Calculations on Au2NiSn (P4/mmm) with r2SCAN meta-GGA yield a bulk modulus B_0 of 140 GPa.
Calculations on SrCa3Au4 (P3m1) with DFT (PBEsol) yield a bulk modulus B_0 of 29 GPa.
Calculations on Ba2CoAgN (P4/mmm) with MACE-MPA-0 (machine-learned potential) yield a bulk modulus B_0 of 42 GPa.
With MACE-MPA-0 (machine-learned potential), we obtain for Nb3Ni4 (I4/mmm) a bulk modulus B_0 of 159 GPa.
With DFT (PBEsol), we obtain for Ga4BP5 (I-4m2, No. 119) a bulk modulus B_0 of 96 GPa.
Calculations on Cd5HgSTe5 (Pmm2, No. 25) with Stillinger-Weber (force field) yield a bulk modulus B_0 of 45 GPa.
With DFT (PBEsol), we obtain for SrNbNO2 (P4/mmm, No. 123) a bulk modulus B_0 of 196 GPa.
Calculations on Sc2Rh4ZnPb (R-3m) with DFT (PBEsol) yield a bulk modulus B_0 of 169 GPa.